DFT results

monoclinic Pd₄Te₃SeBr₈ [Cm] by r²SCAN+rVV10 => theoretical band gap 0.60 eV
Ni3Cu [I4/mmm] by r²SCAN => theoretical band gap 0.00 eV
tetragonal BaCa₃S₄ [P4/mmm], on the lattice of BaSr3S4 by RS-DDH => theoretical band gap 3.76 eV
orthorhombic V₁₁Ir [Immm] by LDA => theoretical band gap 0.00 eV
tetragonal Fe₃GaIn₂ [P4/mmm] by LDA (remark: doubtful: it relaxed to a cell whose proportions differ from the given one's by over 8%) => theoretical band gap 0.00 eV
orthorhombic SrLi₂Pt [Cmcm] by LDA => theoretical band gap 0.00 eV
Au4TeSe5 [I4/m], on the lattice of Ag4TeSe5 by r²SCAN => theoretical band gap 0.00 eV
monoclinic V₂Sn₃S₁₀ [C2/m], on the lattice of V2Sn3Se10 by HSEsol => theoretical band gap 0.47 eV
monoclinic Tl₂PbSe₃ [C2/m] by optB88-vdW => theoretical band gap 0.00 eV
HfZrTi₂Se₈, sheet, -0.5% uniaxial strain in its plane, at right angles to a shortest lattice vector by r²SCAN => theoretical band gap 0.22 eV
triclinic C₇H₁₀O₅ [P1], at 1 GPa by revPBE0 => theoretical band gap 7.39 eV
orthorhombic GeSi₆C [Amm2] by rSCAN => theoretical band gap 0.00 eV
orthorhombic HgBe₄S₃Se₂ [Imm2] by HSE06 => theoretical band gap 2.87 eV
tetragonal CaAuZn₂Ga [I4mm], on the lattice of SrAuZn2Ga by HSE06 => theoretical band gap 0.00 eV
zinc-blende gallium(III) antimonide, -1.6% biaxial strain in the (001) plane by GGA-PBEsol (remark: doubtful: the gap is so narrow that the bands may be crossed or inverted) => theoretical band gap 0.08 eV [experimental value: unstrained GaSb (ZnS type, F-43m): band gap 0.7 eV (298 K)]
rhombohedral Ag₃InSnBi [R3] by r²SCAN+rVV10 => theoretical band gap 0.00 eV
triclinic C₄H₂₄Cl₂N₈NiO₈S₄ [P1̄] by MGGAC => theoretical band gap 3.31 eV
rhombohedral In₂Ga₂Al₃As₇ [R3m], on the lattice of In2Ga2Al3P7 by HSE06 => theoretical band gap 1.29 eV
tetragonal CaRhCoP₂ [I4̄m2], +0.75% biaxial strain in the (100) plane by GGA-PBEsol => theoretical band gap 0.00 eV
monoclinic C₂₈H₃₂CdO₉ [C2] by DD-RSH-CAM+SOC => theoretical band gap 5.38 eV
trigonal In₅AlP₅Sb [P3m1] by TPSSh => theoretical band gap 0.00 eV
rhombohedral Sc₂GeCl₂ [R3̄m] by HSE06+D3(BJ) => theoretical band gap 0.23 eV
tetragonal B₅PAs₂Sb₂ [I4̄m2] by HSE06 => theoretical band gap 1.19 eV
orthorhombic Zr₂Co₂Li [Immm], -3% uniaxial strain along [010] by optB86b-vdW => theoretical band gap 0.00 eV